| compound | space group | theory | formation energy [eV per atom] |
|---|---|---|---|
| Hf5Ti3W6 | Pm | DFT-PBEsol | 0.10 |